First-principles data

Na₂BaPu₂O₇ [I4/mmm, no. 139] by DFT-r2SCAN => hole mass (in the ab plane) 2.8 m_e, hole mass (along c) 13 m_e
CaPd₅Au₆ [Cmmm, no. 65] by DFT-r2SCAN => energy of formation -0.28 eV per atom